hybrid DFT (HSE06) run on Ba2CuGe3 (Fmmm), neutral Ge vacancy (site 1 of 2), 24-atom cell finished: electronic density of states near the Fermi level (within about 0.4 eV) = 0.294 states/eV per atom
DFT (r2SCAN) run on Cu2InO4 (I41/a) finished: electronic density of states near the Fermi level (within about 0.4 eV) = 0.267 states/eV per atom, spin polarization P close to the Fermi level = 84.79 %, maximum spin magnetic moment on a single atom = 0.332 Bohr magnetons
optB88-vdW run on NbSe2 (No. 194), substitutional copper impurity at the niobium site (Cu_Nb) (site 2 of 2), substituted fraction x = 1/12 finished: electronic density of states near the Fermi level (within about 0.4 eV) = 0.669 states/eV per atom
SG4 run on BiLa2O2 (No. 139), substitutional strontium impurity at the bismuth site (Sr_Bi), substituted fraction x = 1/5 finished: electronic density of states near the Fermi level (within about 0.4 eV) = 0.100 states/eV per atom
WC run on Nb7C3N4 (P-6m2), B substituting for C (site 2 of 2), 11.1% B finished: electronic density of states near the Fermi level (within about 0.4 eV) = 0.508 states/eV per atom
DFT-LDA run on Al2NiW (No. 225) finished: electronic density of states near the Fermi level (within about 0.4 eV) = 0.820 states/eV per atom
SG4 run on RuCu3Al6 (P3m1), Sn substituting for Al (site 3 of 6), 1 in 24 finished: electronic density of states near the Fermi level (within about 0.4 eV) = 0.215 states/eV per atom
DFT-LDA run on HfPRh (No. 157), neutral antisite hafnium on the rhodium sublattice (Hf_Rh), 27 atoms/cell finished: electronic density of states near the Fermi level (within about 0.4 eV) = 0.485 states/eV per atom